First-principles data

Crystal & Case & Method & Remark & Result \\
\hline
amorphous Al2O3 with 7.2 OH per nm² & reaction PH2(tBu) → PH(tBu)* + H* (PH2(tBu) = (tert-butyl)phosphine), 1.11 nm² cell & HSE06-D3(BJ)//r2SCAN+rVV10 & r2SCAN+rVV10 missed its lab check on barriers; one patch of a glass that a learned potential made; the slab has a lower form & activation barrier from the adsorbed state 2.60 eV; E$_{TS}$ − E(separated reactants) 1.53 eV \\
H-terminated Si$_{0.5}$Ge$_{0.5}$(100)-(2×1) (one H per dimer atom) after adsorption of 3.3 O atoms/nm² & 1.23 nm² supercell & r2SCAN+rVV10 & a rebuilt layer, which a real surface needn't reach; from a provisional projection; one random arrangement of the alloy & ICOHP before modification, averaged over the intact back bonds to the Ge and Si neighbors of surface Si that goes on to bind 1 added O -5.42 eV; mean back-bond ICOHP after the modification step for surface silicon bearing 1 added O (intact bonds to germanium and silicon only) -5.61 eV \\
bixbyite yttrium oxide & Sr atom occupying an Y lattice site, Wyckoff 8a site, 6-fold coordinated by O, mean neighbour distance 2.28 Å & DD-RSH-CAM & a lower state may be missing; this method missed its lab check on levels & PL FWHM (300 K, electron capture, initial charge 0) 0.71 eV \\
amorphous In-Ga-Zn oxide (In:Ga:Zn = 4:2:3) & In atom (neighbours O at 2.10, 2.11, 2.16, 2.38 and 2.40 Å; H at 1.88 Å; nearest metal Zn at 2.82 Å; 1.88 Å from the defect) at interstitial H (charge -1; as H on metal; nearest metals In at 1.9 Å, Ga at 2.0 Å, Ga at 2.1 Å, Ga at 2.8 Å and Zn at 3.4 Å) & r2SCAN meta-GGA & not checked against measurements; a learned potential made the glass; usually not the lowest form at this charge; without the cell's charged background, about 0.2 eV higher per unit of positive charge; with the core hole its sign may differ & In 1s binding energy shift in the initial-state approximation, relative to the In mean in the pristine film 0.07 eV; initial-state contribution to the In 1s binding energy shift, referenced to the same atom with no defect present 0.33 eV \\
Ru(0001), with a quarter layer of O in hcp hollows (2×2) & Cl atom (bonded to Si) of intact adsorbed SiCl2, coverage 0.99 per nm² & r2SCAN ΔSCF on r2SCAN+rVV10 geometries & its lab check passed, but had no case like this; a bond of the surface opens & E$_{B}$(Cl 2p3/2) (E$_{F}$ = 0, calibrated to one experimental line) 198.98 eV \\
Al(100) slab, initially bare, with O surface coverage of 18.9 atoms per square nanometre & removal of one surface atom as Al(g), 1.27 nm² supercell & r2SCAN+rVV10 & not checked against measurements; a rebuilt layer, which a real surface needn't reach; an upper bound & minimum removal energy over the sites sampled, any ligands coming from the surface 4.46 eV \\
amorphous In-Zn oxide (In:Zn = 5:1) & O atom (bonded to 3 In; 3.50 Å from the defect) at an O vacancy holding one H (charge +1; as H on metal; the missing O was bonded to 3 In and 1 Zn; nearest metals In at 2.0 Å, Zn at 2.5 Å, In at 2.6 Å, In at 2.8 Å and In at 3.0 Å) & r2SCAN meta-GGA & not checked against measurements; a learned potential made the glass; without the cell's charged background, about 0.2 eV higher per unit of positive charge; with the core hole its sign may differ & O 1s binding energy shift in the initial-state approximation, relative to the O mean in the pristine film 0.53 eV; initial-state contribution to the O 1s binding energy shift, referenced to the same atom with no defect present 0.18 eV \\
Heusler GaVNi$_{2}$ & cell and coordinates from the r²SCAN meta-GGA & LAK & the lattice has imaginary phonons at 295 K in one or more functionals & ρλ at constant λ 11.1 ×10⁻¹⁶ Ω m² \\